First-principles data

C54 TiGe2 (Fddd), (010) surface, 4.3 Å film by PBEsol => vacuum work function 4.7 eV
ordered AlP0.4As0.6 (100) (Imm2, orthorhombic), 5.9 Å thick by PBEsol => E_vac − E_CBM 5.2 eV
Si2CGe (100) (Pmn21, orthorhombic), 5.0 Å thick by PBE (remark: doubtful: it includes the strain energy of another functional's geometry) => surface energy 1.2 J/m^2
Sn2Pt2S7Se (Cm, monoclinic) by PET-OMat-S+D3(BJ) (machine-learned potential) (remark: without LO-TO splitting) => highest Γ-point phonon frequency 337 cm-1